Q: What does PBEsol give for La2CoSn in R3m?
A: The Fermi velocity averaged over the Fermi surface is 2.482 10⁵ m/s, the shear modulus (VRH average) is 27.48 GPa, the isotropic Young's modulus in the Voigt–Reuss–Hill (VRH) scheme is 70.55 GPa, the c$_{11}$ is 100.5 GPa, the c$_{12}$ is 57.17 GPa and the c$_{13}$ is 37.46 GPa.

Task: estimate the r²SCAN result for VTaSi$_{2}$ in P2/m.
Answer: Fermi velocity averaged over the Fermi surface 5.292 10⁵ m/s

Q: What does HSE06 give for TiS (titanium monosulphide) in P6$_{3}$/mmc (-1.6% biaxial strain in the (10-10) plane)?
A: The Fermi velocity averaged over the Fermi surface is 3.490 10⁵ m/s, the total energy per atom referenced to zero strain is 5.436 meV atom⁻¹ and the half-trace of the in-plane stress tensor (compression negative) is -4.429 GPa.

Q: What does HSE06 give for InPd$_{3}$ in Pm$\bar{3}$m (-0.75% biaxial strain in the (111) plane)?
A: The Fermi velocity averaged over the Fermi surface is 5.217 10⁵ m/s, the total energy per atom referenced to zero strain is 1.442 meV atom⁻¹ and the half-trace of the in-plane stress tensor (compression negative) is -1.979 GPa.

Task: estimate the LDA result for Ti$_{3}$Ge in Pm$\bar{3}$m (remark: doubtful).
Answer: Fermi velocity averaged over the Fermi surface 2.165 10⁵ m/s

Q: What does HSE06 give for YLa$_{2}$Ag in I$\bar{4}$m2?
A: The Fermi velocity averaged over the Fermi surface is 2.763 10⁵ m/s.

Q: What does r²SCAN+SOC give for ordered In$_{0.25}$Al$_{0.75}$ in Cmmm (remark: doubtful)?
A: The Fermi velocity averaged over the Fermi surface is 12.62 10⁵ m/s.

Q: What does HISS give for Cu3Au-type CdPt$_{3}$ (remark: doubtful)?
A: The Fermi velocity averaged over the Fermi surface is 5.285 10⁵ m/s.

Task: estimate the r²SCAN+SOC result for ZnPtSr in P$\bar{6}$m2 (remark: doubtful).
Answer: Fermi velocity averaged over the Fermi surface 6.308 10⁵ m/s

Q: What does WC give for AuPd in I41/amd?
A: The Fermi velocity averaged over the Fermi surface is 3.026 10⁵ m/s.

Q: What does r²SCAN+SOC give for Ca2AgZn in P4/mmm (remark: doubtful)?
A: The Fermi velocity averaged over the Fermi surface is 5.422 10⁵ m/s.

Q: What does HSEsol give for AuPdIn2 in Pm (remark: doubtful)?
A: The Fermi velocity averaged over the Fermi surface is 9.697 10⁵ m/s.

Task: estimate the optB86b-vdW result for NiBa in P6$_{3}$/mmc (remark: doubtful).
Answer: Fermi velocity averaged over the Fermi surface 2.137 10⁵ m/s

Q: What does PBEsol give for PtIrW$_{2}$ in Cmmm (remark: doubtful)?
A: The Fermi velocity averaged over the Fermi surface is 4.775 10⁵ m/s.

Q: What does HSE06 give for CaGe in Cmcm (remark: doubtful)?
A: The Fermi velocity averaged over the Fermi surface is 4.170 10⁵ m/s.

Task: estimate the AM05 result for SnAgBa in P$\bar{6}$m2.
Answer: Fermi velocity averaged over the Fermi surface 5.363 10⁵ m/s

Task: estimate the HISS result for beta-zirconium monosilicide (remark: doubtful).
Answer: Fermi velocity averaged over the Fermi surface 5.954 10⁵ m/s

Task: estimate the PBEsol result for PtCoO2 in R-3m (+3% biaxial strain in the (10-10) plane).
Answer: Fermi velocity averaged over the Fermi surface 4.623 10⁵ m/s, total energy per atom referenced to zero strain 28.88 meV atom⁻¹ and half-trace of the in-plane stress tensor (compression negative) 14.49 GPa

Q: What does MS-PBEl give for CuAu$_{2}$Ta in P4mm (remark: doubtful)?
A: The Fermi velocity averaged over the Fermi surface is 4.788 10⁵ m/s.

Q: What does vdW-DF3-opt2 give for Au$_{3}$Ge in Pm$\bar{3}$m (remark: doubtful)?
A: The Fermi velocity averaged over the Fermi surface is 8.984 10⁵ m/s.

Q: What does PBEsol give for ZnCaSi$_{2}$ in R$\bar{3}$m?
A: The Fermi velocity averaged over the Fermi surface is 7.096 10⁵ m/s, the direction-averaged Drude plasma frequency is 6.334 eV, the Drude ħω_p (ab-plane component) is 7.370 eV, the ω$_{p}$ ∥ c is 3.426 eV, the bulk resistivity × MFP, directional mean is 11.20 10⁻¹⁶ Ω m² and the in-plane ρ$_{0}$ × λ (⊥ c) is 8.517 10⁻¹⁶ Ω m².

Task: estimate the HSE06 result for LaRuZn in P-6m2 (remark: doubtful).
Answer: Fermi velocity averaged over the Fermi surface 4.848 10⁵ m/s

Task: estimate the r²SCAN result for InSi in Cmcm (remark: doubtful).
Answer: Fermi velocity averaged over the Fermi surface 10.60 10⁵ m/s

Q: What does r²SCAN+rVV10 give for RuBaTe in P$\bar{6}$m2 (remark: doubtful)?
A: The Fermi velocity averaged over the Fermi surface is 3.015 10⁵ m/s.

Q: What does HSE06 give for AuPtCa$_{2}$ in P4/mmm?
A: The Fermi velocity averaged over the Fermi surface is 8.151 10⁵ m/s, the shear modulus (VRH average) is 25.32 GPa, the isotropic Young's modulus in the Voigt–Reuss–Hill (VRH) scheme is 66.39 GPa, the c$_{11}$ is 86.54 GPa, the c$_{12}$ is 47.48 GPa and the c$_{13}$ is 44.05 GPa.

Task: estimate the PBEsol result for ScLaS$_{2}$ in R3m (remark: doubtful).
Answer: Fermi velocity averaged over the Fermi surface 3.711 10⁵ m/s

Task: estimate the r²SCAN result for ordered ScTe$_{0.5}$S$_{0.5}$ in R3m (+1% biaxial strain in the (11-20) plane).
Answer: Fermi velocity averaged over the Fermi surface 2.739 10⁵ m/s, total energy per atom referenced to zero strain 2.365 meV atom⁻¹ and half-trace of the in-plane stress tensor (compression negative) 1.762 GPa

Q: What does PBEsol give for ordered Si$_{0.5}$Sn$_{0.5}$ in R$\bar{3}$m (-1% uniaxial strain along [0001]) (remark: doubtful)?
A: The Fermi velocity averaged over the Fermi surface is 4.548 10⁵ m/s.

Task: estimate the r²SCAN result for Mg2AuIn in Fm-3m (remark: doubtful).
Answer: Fermi velocity averaged over the Fermi surface 13.76 10⁵ m/s

Task: estimate the LDA result for GaAs in P63/mmc (remark: doubtful).
Answer: Fermi velocity averaged over the Fermi surface 8.914 10⁵ m/s

Task: estimate the r²SCAN result for InZrMg$_{2}$ in P4/mmm (remark: doubtful).
Answer: Fermi velocity averaged over the Fermi surface 4.517 10⁵ m/s

Q: What does PBEsol give for Pd$_{2}$ZrLa in P4/mmm (remark: doubtful)?
A: The Fermi velocity averaged over the Fermi surface is 3.585 10⁵ m/s.